Within r2SCAN meta-GGA, Hf at the Σ11 (113)[1-10] symmetric tilt grain boundary in fcc Ir (substituting on the most open Ir site, one solute atom per 0.86 nm²) (remark: this method missed its lab check) is found to have a dopant or impurity segregation energy, bulk Ir substitutional site as zero (negative if trapped) of -0.31 eV.